First-principles data

| Crystal | Space group | Case | Theory | Remark | Result |
|---|---|---|---|---|---|
| CdSe3Zn2 | P31m, No. 157 | (10-10) surface plane, slab thickness = 6.1 Å | r²SCAN+D3(BJ)-ATM | - | surface energy per unit area 0.5 J/m^2 |
| Nb4TaTi4 | Fmm2, No. 42 | - | r²SCAN | - | near-Fermi-level density of states (DOS, window half-width ≈ 0.4 eV) 1.507 states/eV per atom; mixing energy relative to Ta5Nb4 and Ti5Nb4 in the Fmmm structure 13.22 meV/atom |
| As3GaIn3P | P1, No. 1 | neutral indium-on-phosphorus antisite, vs. pure elements, 32 atoms/cell | HSE | doubtful: it includes the strain energy of another functional's geometry | formation enthalpy 2.8 eV |
| CaSe2Y | R-3m, No. 166 | chlorine-for-selenium substitution, 1 out of 14 | HSE | - | substitution energy E_sub 1.4 eV |